When Ga5AlP3As3 (Pmm2) (-1% uniaxial strain along [001]) is calculated with PBEsol, the longest distance from Ga to its first shell of neighbours is 2.433 Å and the mean transverse strain is 0.318 %.
We ran PBE+D3(BJ) on monoclinic Ga3TeSe2 (Cm, #8) (under biaxial strain of -2.4% in the (001) plane) and found that its longest distance from Ga to its first shell of neighbours is 2.668 Å and its strain normal to the (001) plane is 0.912 %.
We ran PBE on monoclinic ordered In0.25Ga0.5Al0.25P (Pm, #6) (+1% strain applied along the [001] axis) and found that its longest distance from Ga to its first shell of neighbours is 2.434 Å and its mean transverse strain is -0.229 %.
We ran PBEsol on orthorhombic La2Ni2GaAs (Imm2, #44) and found that its longest distance from Ga to its first shell of neighbours is 2.419 Å.
We ran r2SCAN on orthorhombic Ga2AlAs2Sb (Imm2, #44) (-2.25% strain applied along the [100] axis) and found that its longest distance from Ga to its first shell of neighbours is 2.592 Å and its mean transverse strain is 0.511 %.
When monoclinic Sc3InGa2N6 (Cm, #8) (under biaxial strain of -0.75% in the (001) plane) is calculated with PBEsol, the longest distance from Ga to its first shell of neighbours is 2.203 Å and the strain normal to the (001) plane is 0.786 %.
When α-Ga4GeO8 (at a pressure of 12 GPa) is calculated with PBE, the longest distance from Ga to its first shell of neighbours is 2.068 Å and the change in volume is -8.171 %.
When monoclinic In4GaAlN6 (Cm, #8) (-3.6% strain applied along the [100] axis) is calculated with r2SCAN, the longest distance from Ga to its first shell of neighbours is 1.966 Å and the mean transverse strain is 1.084 %.
When monoclinic ordered ScIn0.5Ga0.5O3 (Cm, #8) (under biaxial strain of -1.2% in the (001) plane) is calculated with PBEsol, the longest distance from Ga to its first shell of neighbours is 2.297 Å and the strain normal to the (001) plane is 1.205 %.
We ran PBEsol on In2GaAlN4 (Pm) (-2% uniaxial strain along [001]) and found that its longest distance from Ga to its first shell of neighbours is 2.023 Å and its mean transverse strain is 0.556 %.
We ran PBE on monoclinic ordered In0.6Ga0.2Al0.2Sb (Cm, #8) (+1% strain applied along the [100] axis) and found that its longest distance from Ga to its first shell of neighbours is 2.735 Å and its mean transverse strain is -0.218 %.
When monoclinic Fe2GaP (P21, #4) (under biaxial strain of +4.5% in the (001) plane) is calculated with PBEsol, the longest distance from Ga to its first shell of neighbours is 2.926 Å and the strain normal to the (001) plane is -3.597 %.
We ran r2SCAN on monoclinic ordered Ga0.5Al0.5As0.5P0.5 (Cm, #8) (+1.5% strain applied along the [100] axis) and found that its longest distance from Ga to its first shell of neighbours is 2.459 Å and its mean transverse strain is -0.341 %.
We ran PBE on monoclinic ordered In0.375Ga0.625Sb (Pm, #6) (+1% strain applied along the [001] axis) and found that its longest distance from Ga to its first shell of neighbours is 2.763 Å and its mean transverse strain is -0.207 %.
We ran PBEsol on Ga (Cmce) (-2.4% biaxial strain in the (001) plane) and found that its longest distance from Ga to its first shell of neighbours is 2.717 Å and its strain normal to the (001) plane is 1.939 %.
We ran PBE on monoclinic ordered Ga0.5Al0.5Sb0.25As0.75 (Cm, #8) (under biaxial strain of +1.5% in the (010) plane) and found that its longest distance from Ga to its first shell of neighbours is 2.670 Å and its strain normal to the (010) plane is -0.754 %.
When InGaN2 (Pmn21) (-2% uniaxial strain along [010]) is calculated with PBE, the longest distance from Ga to its first shell of neighbours is 2.027 Å and the mean transverse strain is 0.606 %.
When GaInPSb (Pmm2) (-1% biaxial strain in the (001) plane) is calculated with PBE, the longest distance from Ga to its first shell of neighbours is 2.649 Å and the strain normal to the (001) plane is 0.915 %.
When orthorhombic ordered Ga0.5Al0.5Sb0.25P0.25As0.5 (Aem2, #39) is calculated with r2SCAN, the longest distance from Ga to its first shell of neighbours is 2.605 Å.
We ran PBE on monoclinic ordered Ga0.875Al0.125As (Cm, #8) (under biaxial strain of -2% in the (100) plane) and found that its longest distance from Ga to its first shell of neighbours is 2.494 Å and its strain normal to the (100) plane is 0.950 %.
We ran r2SCAN on orthorhombic ordered In0.75Ga0.25Te0.5Se0.5 (F222, #22) (at a pressure of 3 GPa) and found that its longest distance from Ga to its first shell of neighbours is 3.455 Å and its change in volume is -9.601 %.
When orthorhombic Ni3Zn3GaSb (Amm2, #38) (under biaxial strain of +2.4% in the (001) plane) is calculated with PBEsol, the longest distance from Ga to its first shell of neighbours is 2.816 Å and the strain normal to the (001) plane is -2.969 %.
We ran PBE on orthorhombic GaTa (Cmmm, #65) (-3% strain applied along the [010] axis) and found that its longest distance from Ga to its first shell of neighbours is 3.002 Å and its mean transverse strain is 1.123 %.
We ran PBE on monoclinic GaAl2BAs4 (Cm, #8) (at a pressure of 1 GPa) and found that its longest distance from Ga to its first shell of neighbours is 2.522 Å and its change in volume is -1.719 %.
When GaAl2N3 (Cmc21) (-0.8% biaxial strain in the (001) plane) is calculated with PBEsol, the longest distance from Ga to its first shell of neighbours is 1.950 Å and the strain normal to the (001) plane is 0.428 %.
When Ga3AlO6 (Cm) (-0.8% biaxial strain in the (100) plane) is calculated with PBE, the longest distance from Ga to its first shell of neighbours is 2.105 Å and the strain normal to the (100) plane is 0.940 %.
When inverse spinel magnesium gallate (Imma, #74) (-1.6% strain applied along the [010] axis) is calculated with r2SCAN, the longest distance from Ga to its first shell of neighbours is 2.003 Å and the mean transverse strain is 0.429 %.
We ran PBEsol on In3GaN4 (C2/m) (-1.6% biaxial strain in the (001) plane) and found that its longest distance from Ga to its first shell of neighbours is 2.255 Å and its strain normal to the (001) plane is 1.223 %.
When Ga2B2N3P (Pmm2) (at 4 GPa) is calculated with PBE+D3(BJ), the longest distance from Ga to its first shell of neighbours is 1.966 Å and the change in volume is -4.907 %.
When In2AlGaO6 (Cm) (+0.8% biaxial strain in the (001) plane) is calculated with PBEsol, the longest distance from Ga to its first shell of neighbours is 1.917 Å and the strain normal to the (001) plane is -0.305 %.
We ran PBE on Ga3Al3NP5 (Cm) (+1% uniaxial strain along [010]) and found that its longest distance from Ga to its first shell of neighbours is 2.426 Å and its mean transverse strain is -0.221 %.
We ran PBE on orthorhombic Ga7P6As (Imm2, #44) (-1% strain applied along the [100] axis) and found that its longest distance from Ga to its first shell of neighbours is 2.469 Å and its mean transverse strain is 0.211 %.